Computed values

Sc2Ag2Cu2InGa [P-4m2] by r2SCAN meta-GGA (remark: doubtful) → shear modulus (Hill average) 33.55 GPa, Young's modulus (Hill average) 90.92 GPa, Poisson's ratio (Hill average) 0.355, longitudinal speed of sound in a polycrystal 4.436 km/s, transverse speed of sound in a polycrystal 2.102 km/s, elastic Debye temperature 274.5 K
tetragonal Pd4Co5 [#139] by PET-OMat-S (machine-learned potential) → shear modulus (Hill average) 75.58 GPa, Young's modulus (Hill average) 194.8 GPa, elastic constant C11 277.7 GPa, elastic constant C12 70.82 GPa, elastic constant C13 117.4 GPa, elastic constant C33 218.8 GPa
tetragonal Ni3Co4Al [#123] by MACE-MPA-0 (machine-learned potential) → shear modulus (Hill average) 86.96 GPa, Young's modulus (Hill average) 226.3 GPa, elastic constant C11 272.7 GPa, elastic constant C12 181.0 GPa, elastic constant C13 146.4 GPa, elastic constant C33 233.1 GPa
monoclinic AsSeF [#4] by SevenNet-0+D3(BJ) (machine-learned potential) → shear modulus (Hill average) 5.00 GPa, Young's modulus (Hill average) 12.91 GPa, Poisson's ratio (Hill average) 0.290
trigonal Ga2AlAs2Bi [#156] by DFT (PBEsol) → shear modulus (Hill average) 26.80 GPa, Young's modulus (Hill average) 69.43 GPa, elastic constant C11 91.62 GPa, elastic constant C12 41.61 GPa, elastic constant C13 31.72 GPa, elastic constant C33 116.6 GPa
orthorhombic ordered Cd0.25Mg0.75O [#25] by MACE-MPA-0 (machine-learned potential) → shear modulus (Hill average) 37.90 GPa, Young's modulus (Hill average) 100.5 GPa, Poisson's ratio (Hill average) 0.326, longitudinal speed of sound in a polycrystal 6.135 km/s, transverse speed of sound in a polycrystal 3.116 km/s, elastic Debye temperature 439.3 K
orthorhombic ordered In0.75Ga0.25Sb [#24] by PET-OMat-S (machine-learned potential) → shear modulus (Hill average) 19.31 GPa, Young's modulus (Hill average) 49.57 GPa, highest zone-centre vibration of the computed cell 190.0 cm⁻¹, energy relative to the P-4m2 order -2.834 meV/atom, Poisson's ratio (Hill average) 0.284, Vickers hardness (empirical estimate) 2.916 GPa
tetragonal Mg4SSeTe2 [#115] by DFT (PBEsol) → shear modulus (Hill average) 13.53 GPa, Young's modulus (Hill average) 36.77 GPa, elastic constant C11 67.63 GPa, elastic constant C12 27.16 GPa, elastic constant C13 38.24 GPa
rhombohedral Sr3Bi2Se4Te2 [#166], in the unit cell of Sr3Bi2S4Te2 by SevenNet-l3i5+D3(BJ) (machine-learned potential) → shear modulus (Hill average) 22.63 GPa, Young's modulus (Hill average) 60.60 GPa, elastic constant C11 90.94 GPa, elastic constant C12 39.39 GPa, elastic constant C13 54.71 GPa, elastic constant C33 86.67 GPa
tetragonal ScRh5Sb [#123] by PET-MAD-S 1.6 (machine-learned potential) → shear modulus (Hill average) 58.31 GPa, Young's modulus (Hill average) 156.9 GPa, elastic constant C11 230.0 GPa, elastic constant C12 127.3 GPa, elastic constant C13 153.7 GPa, elastic constant C33 195.5 GPa
rhombohedral TlInF6 [#148], in the unit cell of TlGaF6 by DFT (PBEsol) → shear modulus (Hill average) 17.16 GPa, Young's modulus (Hill average) 46.24 GPa, elastic constant C11 71.20 GPa, elastic constant C12 31.83 GPa, elastic constant C13 46.56 GPa
orthorhombic Y3Ni4Ge4 [#71] by MACE-MPA-0 (machine-learned potential) → shear modulus (Hill average) 68.39 GPa, Young's modulus (Hill average) 170.6 GPa, Poisson's ratio (Hill average) 0.247, longitudinal speed of sound in a polycrystal 5.399 km/s, transverse speed of sound in a polycrystal 3.129 km/s, elastic Debye temperature 401.2 K
trigonal ordered WS0.5Se1.5 [#156] by r2SCAN+D3(BJ) → shear modulus (Hill average) 41.07 GPa, Young's modulus (Hill average) 99.13 GPa, elastic constant C11 217.0 GPa, elastic constant C12 46.09 GPa, elastic constant C13 11.22 GPa
tetragonal Rh4CoAl5 [#123] by SevenNet-0 (machine-learned potential) → shear modulus (Hill average) 47.05 GPa, Young's modulus (Hill average) 130.3 GPa, elastic constant C11 234.4 GPa, elastic constant C12 165.8 GPa, elastic constant C13 166.9 GPa, elastic constant C33 222.4 GPa
orthorhombic MnAu5 [#38] by PET-OMat-S (machine-learned potential) (remark: not the ground state) → shear modulus (Hill average) 21.48 GPa, Young's modulus (Hill average) 60.86 GPa, Poisson's ratio (Hill average) 0.417, longitudinal speed of sound in a polycrystal 3.037 km/s, transverse speed of sound in a polycrystal 1.146 km/s, elastic Debye temperature 148.8 K
spinel CdGa2O4, under 4 GPa pressure by CHGNet 0.3.0 (machine-learned potential) → shear modulus (Hill average) 34.47 GPa, Young's modulus (Hill average) 96.82 GPa, elastic constant C11 189.3 GPa, elastic constant C12 159.1 GPa, elastic constant C44 59.30 GPa, Poisson's ratio (Hill average) 0.405